{"formula": "Pb2Si3O8", "sg": "C2/m, No. 12", "xc": "hybrid DFT (HSE06)", "energy of formation [eV/atom]": -2.28}
{"formula": "Cu2Mg2CsAs3", "sg": "Pmmm, No. 47", "xc": "DFT (r2SCAN)", "energy of formation [eV/atom]": -0.42}
{"formula": "Hf6NO", "sg": "R-3", "xc": "vdW-DF-cx", "remark": "doubtful: it includes the strain energy of another functional's geometry", "energy of formation [eV/atom]": -1.32}
{"formula": "Pb4CdS4Se", "sg": "R3m, No. 160", "xc": "WC", "remark": "doubtful: it includes the strain energy of another functional's geometry", "energy of formation [eV/atom]": -0.61}
{"formula": "Ni4Fe3V2", "sg": "C2/m, No. 12", "xc": "DFT (r2SCAN)", "remark": "doubtful: it includes the strain energy of another functional's geometry", "energy of formation [eV/atom]": -0.09}
{"formula": "LaBaNO", "sg": "R3m, No. 160", "xc": "DFT (PBEsol)", "energy of formation [eV/atom]": -1.99}
{"formula": "MoTi3Si2", "sg": "P-3m1, No. 164", "xc": "DFT (r2SCAN)", "energy of formation [eV/atom]": -0.59}
{"formula": "Mo2WCo3AlGe2", "sg": "Pm", "xc": "r2SCAN+rVV10", "remark": "doubtful: it includes the strain energy of another functional's geometry", "energy of formation [eV/atom]": 0.04}
{"formula": "PdO2F2", "sg": "P-1, No. 2", "xc": "SevenNet-0+D3(BJ) (machine-learned potential)", "energy of formation [eV/atom]": -0.74}
{"formula": "HgBe2CdS4", "sg": "I-42m, No. 121", "xc": "PET-OMat-S (machine-learned potential)", "energy of formation [eV/atom]": -0.64}
{"formula": "Pb2CdSnTe4", "sg": "Imm2", "xc": "DFT (PBEsol)", "energy of formation [eV/atom]": -0.31}
{"formula": "Ni2IrSi4", "sg": "R-3m, No. 166", "xc": "DFT (r2SCAN)", "energy of formation [eV/atom]": -0.43}